Calculated properties

Crystal, Symmetry, Case, Method, Remark, ΔE_sub [eV]
rock salt NaF, -, "Hg_Na defect, 1 in 16", PBEsol, -, 4.60
Ga3Al3N5P, "P3m1, #156", "Ge_Ga defect (site 2 of 3), 1 in 9", PET-OMat-S (machine-learned potential), -, 2.29
WMoSe2Te2, P-6m2, "S substituting for Se, 1 in 8", vdW-DF-cx, doubtful: it includes the strain energy of another functional's geometry, -0.67
Al2SbAs, "P-4m2, #115", "Sn_As defect, 1 in 8", PBE+D3(BJ), doubtful: it includes the strain energy of another functional's geometry, 1.70
alpha-Sn, Fd-3m, "Ge substituting for Sn, 1 in 32", PBE, doubtful, 0.20
Sn2PtS4Se2, "P-3m1, #164", "P_S defect (next to 3 Sn), 1 in 16", vdW-DF-cx, doubtful: it includes the strain energy of another functional's geometry, 1.61
HfTaNbC3, "P-3m1, #164", "Sc_Hf defect, 1 in 6", PBE, -, 0.68
Ga4TeSeS2, "P3m1, #156", "Bi_Se defect, 1 in 4", optB88-vdW, doubtful: it includes the strain energy of another functional's geometry, 2.20